Simulation summary

ordered In0.25Ga0.75Te0.5Se0.5 in #156 | PBE+D3(BJ) | elastic stiffness c44: 11.23 GPa | Poisson's ratio (Voigt–Reuss–Hill average): 0.251
Li2TaNbO6 in R3, -1.6% biaxial strain in the (0001) plane | DFT-LDA (remark: doubtful) | effective mass of electrons: 1.18 m₀
Ca2MnVO5 in #46 | PBE+U | cell volume per atom: 13.1 Å³ per atom
Sc2AgCu in P4mm, on the lattice of Ti2AgCu | AM05 | computed band-gap energy: 0.00 eV
Ge4SSe3 in Pm | rev-vdW-DF2 | lattice constant a: 4.372 angstrom | b-axis length: 3.842 angstrom | c-axis lattice parameter: 10.93 angstrom | crystal density: 5.060 g/cm3 | mean distance to the closest neighbouring atom: 2.541 angstrom | conventional unit-cell parameter β: 90.33 degrees
ordered W0.5Mo0.5S1.75Se0.25 in #8 | PBE+D3(BJ) | lattice constant a: 24.99 angstrom | b-axis length: 3.168 angstrom | c-axis lattice parameter: 5.482 angstrom | crystal density: 6.768 g/cm3 | mean distance to the closest neighbouring atom: 2.411 angstrom | conventional unit-cell parameter β: 102.6 degrees
Ag7In3 in #156, ε_biax = -2.25% in the (0001) plane | DFT-LDA | computed band-gap energy: 0.00 eV
ZrTa2C3 in #12 | PET-OMAD-S (machine-learned potential) | cell volume per atom: 11.4 Å³ per atom
Zr6TiGeO16 in #5 | DFT (r2SCAN) | formation enthalpy: -3.50 eV/atom
HfNbC2 in #166 | DFT (PBE) | lattice constant a: 3.222 angstrom | c-axis lattice parameter: 15.83 angstrom | crystal density: 10.34 g/cm3 | mean distance to the closest neighbouring atom: 2.269 angstrom
VCo2NiSi2 in #11, +0.5% strain applied along the [001] axis | DFT (PBEsol) | computed band-gap energy: 0.00 eV
InGaNSb in #156 | DFT (r2SCAN) | crystal density: 6.126 g/cm3 | mean distance to the closest neighbouring atom: 2.192 angstrom | lattice constant a: 3.905 angstrom | c-axis lattice parameter: 6.573 angstrom | mean first-shell distance ⟨R⟩ for the Ga site: 1.941 angstrom
WVS2Te2 in P3m1, +4.5% biaxial strain in the (0001) plane, other dimensions held | PBE+D3(BJ) | computed band-gap energy: 0.00 eV
ordered Ta0.5Nb0.5Ru3 in #123, +1.5% strain applied along the [100] axis | SCAN | D(E) averaged from about 0.2 eV below to about 0.2 eV above EF: 1.118 states/eV per atom
pyrite-type magnesium difluoride | DFT (PBEsol) | ε(0): 9.6 [observed: MgF2 (P42/mnm): static permittivity = 5.1 (ceramic, hot-pressed)]
SnHf3Se8 in #81 | GLLB-SC | orientationally averaged effective hole mass (harmonic average): 1.504 m₀
ordered GeZr0.5Ti0.5O3 in #107, under 15 GPa pressure | hybrid DFT (HSE06) | computed Eg (direct): 3.166 eV
Ag2AuCl3 in #164 | DFT (PBEsol) | cell volume per atom: 20.2 Å³ per atom
CrPtSe4 in P2/m | rev-vdW-DF2 | crystal density: 7.637 g/cm3 | mean distance to the closest neighbouring atom: 2.506 angstrom | lattice constant a: 5.270 angstrom | b-axis length: 3.694 angstrom | c-axis lattice parameter: 6.287 angstrom | conventional unit-cell parameter β: 90.34 degrees
ordered In0.5Ga0.5AlO3 in #8, -3% biaxial (010) strain at constant perpendicular cell length | DFT (PBEsol) | strain energy: 24.70 meV per atom | avg. in-plane stress (+ = tension): -12.75 GPa
ordered WSe0.5Te1.5 in #156, ε_biax = +3.6% in the (0001) plane | optB88-vdW | cell volume per atom: 27.0 Å³ per atom
zinc tantalate in #12, under 20 GPa pressure | AM05 | computed band-gap energy: 3.34 eV [observed: ZnTa2O6 (Pbcn) at ambient pressure: band gap = 4.36 eV]
ordered MoSe1.5Te0.5 in #156, ordered P3m1 structure with 15% unlike-atom pairs | DFT-LDA (remark: doubtful: it includes the strain energy of another functional's geometry) | formation enthalpy: -0.58 eV/atom
carborundum in #51 | DFT (r2SCAN) | lattice constant a: 2.597 angstrom | b-axis length: 3.418 angstrom | c-axis lattice parameter: 4.794 angstrom | crystal density: 3.130 g/cm3 | mean distance to the closest neighbouring atom: 1.760 angstrom | min. NN distance for Si: 1.954 angstrom [observed: SiC (trigonal): density = 3217 kg/m³ (293 K)]